DFT-r2SCAN gives an In atom (bonded to 5 O; 3.68 Å from the defect) at interstitial H (charge -1; as H on metal; nearest metals Zn at 1.8 Å, In at 1.9 Å, Zn at 2.5 Å, Ga at 2.8 Å and In at 3.1 Å) in amorphous InGaZnO4 of low density (5.53 g/cm³) (remark: not checked against measurements; a learned potential made the glass; usually not the lowest form at this charge; without the cell's charged background, about 0.2 eV higher per unit of positive charge; with the core hole its sign may differ) a ΔE_B(In 1s, initial state) with respect to the pristine-film In average of 0.04 eV and an initial-state In 1s core-level binding energy shift relative to the same atom in the defect-free structure of -0.01 eV.